Calculated properties

formula, symmetry, case, observed, theory, remark, result
orthorhombic WSbAsO6, Amm2, -, -, HSE06, -, total magnetic moment per atom 0.00 Bohr magnetons per atom
Zr2InC MAX phase, P63/mmc, -, -, "phonons alone in r2SCAN, at 300 K", -, "r2SCAN electron mean free path at 300 K, including any spin-orbit correction 14.1 nm; phonon-limited electrical resistivity at 300 K 15.22 μΩ cm"
monoclinic CaLaMnWO6, Pc, -, -, r2SCAN+U, -, total magnetic moment per atom 0.00 Bohr magnetons per atom
Bi(N3)3, P-1, -, -, r2SCANh, -, total magnetic moment per atom 0.00 Bohr magnetons per atom
tetragonal AuInSe2, I-42m, -, -, r2SCAN, -, "lattice thermal conductivity κ_a at 300 K from r2SCAN BTE calculations 3.37 W m-1 K-1; κ_L along b at 300 K (r2SCAN, phonon BTE) 3.37 W m-1 K-1; c-axis phonon thermal conductivity κ_ph at T = 300 K (Boltzmann transport equation, r²SCAN meta-GGA) 1.08 W m-1 K-1; phonon MFP at 50% of cumulative κ_L at 300 K from the Boltzmann transport equation with r2SCAN 33.6 nm; isotropic average of the lattice thermal conductivity tensor at 300 K without isotopic disorder (phonon Boltzmann equation, r2SCAN meta-GGA) 2.62 W m-1 K-1; 4ph scattering rate Γ_4ph normalised by the total rate for heat-carrying modes at 300 K (BTE with r2SCAN force constants) 14.8 %"
hexagonal HfSn2, P6/mmm, -, -, "r2SCAN+rVV10, from the Fermi surface", -, direction-averaged plasma frequency 6.54 eV
triclinic CaSnGeO5, P-1, -, -, evGW0 from r2SCAN, -, E_g^dir (evGW₀) 5.63 eV
hexagonal Sc2SbTe, P6_3/mmc, -, -, r2SCAN+rVV10, -, volumetric mass density 5.54 g/cm³; E_coh 4.68 eV atom⁻¹; D(E_F) 0.574 per eV per atom
monoclinic BaSrCoN2, C2/m, temperature: 300, -, Boltzmann equation in the hybrid HSE06, "without scattering by spins, k-mesh untested", average lattice thermal conductivity at 300 K from the Boltzmann transport equation (HSE06) 3.38 W m-1 K-1; lowest principal lattice thermal conductivity (LTC) at 300 K from an HSE06 phonon BTE calculation 2.55 W m-1 K-1; max-to-min anisotropy ratio of the phonon thermal conductivity at 300 K from HSE06 BTE calculations 1.60
defect chalcopyrite cadmium selenogallate, -, -, -, r2SCAN, -, total magnetic moment per atom 0.00 Bohr magnetons per atom
tetragonal Ba3Sn2, I4/mmm, -, -, r2SCAN+rVV10, -, volumetric mass density 5.11 g/cm³; ΔE vs. competing phases 227 meV per atom; E_coh 3.33 eV atom⁻¹; D(E_F) 0.51 per eV per atom
Cu2Te2Se, P-1, -, -, r2SCAN, -, volumetric mass density 6.28 g/cm³; ΔE vs. competing phases 105 meV per atom; E_coh 2.98 eV atom⁻¹; D(E_F) 0.22 per eV per atom
orthorhombic silicon(II) sulfide, Cmc2_1, -, SiS (phase not stated): density 1.853 g/cm³ (288 K), r2SCAN+rVV10, -, volumetric mass density 2.26 g/cm³; ΔE vs. competing phases 76 meV per atom; E_coh 4.44 eV atom⁻¹
monoclinic Ag2HgGeTeS3, Cm, -, -, r2SCAN, -, "λ (r2SCAN, 0.1 holes/atom) 0.30; ω_log (r2SCAN, 0.1 holes/atom) 8.1 meV; superconducting T_c from an anisotropic r2SCAN calculation at a hole concentration of 0.1 per atom 0.0 K; r2SCAN-calculated critical temperature for superconductivity at a hole doping level of 0.1 per atom 0.0 K"
tetragonal CuBS2, I-42d, -, -, TASK, -, TASK-calculated energy separation between the lowest direct gap and the fundamental gap 0.00 eV
rhombohedral ZnInAsTe, R3m, "temperature: 600, carriers: holes, doping: 19", -, phonons at Γ and the response to a field (r2SCAN+rVV10), -, total (electronic + ionic) dielectric constant passed to AMSET 12.9; effective polar optical phonon energy 25 meV
NaCl-type indium monophosphide, -, -, -, r2SCAN, -, "r2SCAN pairing gap variation over the Fermi surface, with spin-orbit correction if any 65 %; intrinsic London penetration depth from r²SCAN, with any correction for spin-orbit coupling 46 nm; ξ_0 (clean limit, r2SCAN + any SOC correction) 37 nm; λ_ep⟨(ħω)²⟩ 314 meV²; α²F-weighted log-average phonon energy from r2SCAN, including any correction for SOC 14.0 meV"
triclinic Al2(C8H22N2)(PO4)2F2, P-1, element: O, -, BSE on r2SCAN, -, Bethe-Salpeter exciton binding energy E_b of the first O 1s absorption peak -0.5 eV; linear dichroism at the O 1s absorption edge 1.40 Mb
rhombohedral ordered ZnSe0.5S0.5, R3m, -, -, r2SCAN, -, E_form -0.90 eV atom⁻¹
(001) tetragonal Sr2NbO4 surface, I4/mmm, -, -, PBEsol, -, work function 1.90 eV
monoclinic AsS2, P2_1, -, -, "a photodiode's simulation (drift-diffusion, with HSE06's gap and AMSET on r2SCAN's bands)", "for evenly absorbed light, since the calculation absorbs none", PD bandwidth 1.80 GHz; photocurrent density at saturation 339.9 A/cm²
cubic pyrochlore calcium pyrotantalate, -, -, -, TASK, -, computed bandgap 3.17 eV
K2Ti12O25, P1, -, -, GW (G0W0@r2SCAN), -, computed bandgap 4.78 eV
MgHg4Te5, I-4, "temperature: 300, grain: 20", -, Boltzmann equation in the hybrid HSE06, -, "average lattice thermal conductivity at 300 K from the Boltzmann transport equation (HSE06) 1.10 W m-1 K-1; lowest principal lattice thermal conductivity (LTC) at 300 K from an HSE06 phonon BTE calculation 1.10 W m-1 K-1; max-to-min anisotropy ratio of the phonon thermal conductivity at 300 K from HSE06 BTE calculations 1.00; mean relative phonon linewidth at 300 K (BTE, HSE06) 6.68 %; coherence fraction κ_C/κ_L at 300 K (HSE06, BTE) 8.07 %; average lattice thermal conductivity at 300 K for a grain size of 20 nm (HSE06) 0.305 W m-1 K-1"